Calculated properties

[r2SCAN] La2YCoSn [P4/mmm]: reflectance at 450 nm = 46 %, reflectance at 550 nm = 47 %, reflectance at 633 nm = 48 %, reflectance at 650 nm = 48 %
[r2SCAN] P1 Sc1 Zr2 [Cmcm]: reflectance at 450 nm = 48 %, reflectance at 550 nm = 51 %, reflectance at 633 nm = 55 %, reflectance at 650 nm = 56 %
[r2SCAN] LaIn2 [P6/mmm]: reflectance at 450 nm = 51 %, reflectance at 550 nm = 55 %, reflectance at 633 nm = 60 %, reflectance at 650 nm = 60 %
[r2SCAN] La3 Pd8 Sr1 [R3m]: reflectance at 450 nm = 50 %, reflectance at 550 nm = 50 %, reflectance at 633 nm = 52 %, reflectance at 650 nm = 51 %
[r2SCAN] Cu1 La2 Pd6 [C2/m]: reflectance at 450 nm = 48 %, reflectance at 550 nm = 50 %, reflectance at 633 nm = 51 %, reflectance at 650 nm = 51 %
[r2SCAN] Ag1 Ba1 P1 Ru1 [P4/nmm]: reflectance at 450 nm = 34 %, reflectance at 550 nm = 40 %, reflectance at 633 nm = 49 %, reflectance at 650 nm = 48 %
[r2SCAN] ScPdCuZn [F-43m]: reflectance at 450 nm = 35 %, reflectance at 550 nm = 30 %, reflectance at 633 nm = 75 %, reflectance at 650 nm = 78 %
[r2SCAN] Ca2 P3 Pt7 Zn1 [I-4m2]: reflectance at 450 nm = 51 %, reflectance at 550 nm = 56 %, reflectance at 633 nm = 59 %, reflectance at 650 nm = 61 %
[r2SCAN] In6 Y5 [Immm]: reflectance at 450 nm = 58 %, reflectance at 550 nm = 55 %, reflectance at 633 nm = 54 %, reflectance at 650 nm = 54 %
[r2SCAN] Ca1 Y1 Zn2 [P4/mmm]: reflectance at 450 nm = 48 %, reflectance at 550 nm = 48 %, reflectance at 633 nm = 45 %, reflectance at 650 nm = 45 %
[r2SCAN] Ag1 Ir2 Y4 [R-3m]: reflectance at 450 nm = 41 %, reflectance at 550 nm = 43 %, reflectance at 633 nm = 54 %, reflectance at 650 nm = 54 %
[r2SCAN] Mo1 Ta3 Zn8 [P3m1]: reflectance at 450 nm = 50 %, reflectance at 550 nm = 51 %, reflectance at 633 nm = 57 %, reflectance at 650 nm = 58 %
[r2SCAN] La2MgAu3Ga4 [P-4m2]: reflectance at 450 nm = 50 %, reflectance at 550 nm = 53 %, reflectance at 633 nm = 54 %, reflectance at 650 nm = 53 %
[r2SCAN] Mg14HfZn [P-6m2]: reflectance at 450 nm = 79 %, reflectance at 550 nm = 79 %, reflectance at 633 nm = 80 %, reflectance at 650 nm = 80 %
[r2SCAN] In1 La1 Pt1 Rh1 [P-6m2]: reflectance at 450 nm = 51 %, reflectance at 550 nm = 52 %, reflectance at 633 nm = 53 %, reflectance at 650 nm = 52 %
[r2SCAN+rVV10] Ti3IrS8 [R-3m]: reflectance at 450 nm = 31 %, reflectance at 550 nm = 37 %, reflectance at 633 nm = 31 %, reflectance at 650 nm = 30 %
[r2SCAN] La3Ni2Rh6Pt [R-3m]: reflectance at 450 nm = 57 %, reflectance at 550 nm = 60 %, reflectance at 633 nm = 66 %, reflectance at 650 nm = 66 %
[r2SCAN] Au1 Ba3 Rh1 [P21/m]: reflectance at 450 nm = 42 %, reflectance at 550 nm = 45 %, reflectance at 633 nm = 43 %, reflectance at 650 nm = 43 %
[r2SCAN] C1 Ga2 Ru2 Y1 [P4/mmm]: reflectance at 450 nm = 42 %, reflectance at 550 nm = 47 %, reflectance at 633 nm = 53 %, reflectance at 650 nm = 54 %
[r2SCAN] Au3 Cu4 Mg2 [C2/m]: reflectance at 450 nm = 49 %, reflectance at 550 nm = 68 %, reflectance at 633 nm = 82 %, reflectance at 650 nm = 84 %
[r2SCAN] Ta3 Zn4 [I4/mmm]: reflectance at 450 nm = 49 %, reflectance at 550 nm = 50 %, reflectance at 633 nm = 50 %, reflectance at 650 nm = 50 %
[r2SCAN] CaIrGa3Al [Pmma]: reflectance at 450 nm = 59 %, reflectance at 550 nm = 58 %, reflectance at 633 nm = 55 %, reflectance at 650 nm = 53 %
[r2SCAN] Au5 Ca6 P1 [Immm]: reflectance at 450 nm = 44 %, reflectance at 550 nm = 52 %, reflectance at 633 nm = 55 %, reflectance at 650 nm = 56 %
[r2SCAN] Au3 Cu1 [I4/mmm]: reflectance at 450 nm = 46 %, reflectance at 550 nm = 60 %, reflectance at 633 nm = 71 %, reflectance at 650 nm = 75 %